BaFeO2F (space group P4/mmm)
functional: r2SCAN, averaged at 300 K
mean hole effective mass mh*: 0.65 m₀

Tl2NiSiSe4 (space group I4/mcm)
functional: r2SCAN+rVV10, averaged at 300 K
mean hole effective mass mh*: 0.62 m₀

Ruddlesden–Popper Li2SrNb2O7 (space group I4/mmm)
functional: a calculation of effective masses (r2SCAN on HSE06's structure, without spin-orbit coupling)
mean hole effective mass mh*: 3.08 m₀
DOS effective mass of electrons mde: 1.22 m₀
electron effective mass in the lightest direction: 0.31 m₀
energy separation to the next conduction band at the CBM: 0.09 eV
DOS effective mass md* for holes: 4.37 m₀
hole effective mass in the lightest direction: 2.40 m₀

CuAlCl4 (space group P-42c)
functional: r2SCAN+rVV10, averaged at 300 K
mean hole effective mass mh*: 12.24 m₀

Sr3CdTa2O9 (space group P-3m1)
functional: r2SCAN, averaged at 300 K
mean hole effective mass mh*: 0.88 m₀

InSnSbO6 (space group P312)
functional: r2SCAN, averaged at 300 K
mean hole effective mass mh*: 3.82 m₀

ZnBe2I4Cl2 (space group Ibam)
functional: r2SCAN+rVV10, averaged at 300 K
mean hole effective mass mh*: 1.48 m₀

HgAu2I4 (space group C222)
functional: r2SCAN+rVV10, averaged at 300 K
mean hole effective mass mh*: 0.55 m₀

Hg2GeO4 (space group Fddd)
functional: r2SCAN+rVV10, averaged at 300 K
mean hole effective mass mh*: 3.05 m₀

SnMoO4 (space group I41/a)
functional: r2SCAN, averaged at 300 K
mean hole effective mass mh*: 1.03 m₀

Li4AgCl5 (space group R-3m)
functional: r2SCAN+rVV10, averaged at 300 K
mean hole effective mass mh*: 5.71 m₀

KSn2I5 (space group I4/mcm)
functional: r2SCAN+rVV10, averaged at 300 K
mean hole effective mass mh*: 1.66 m₀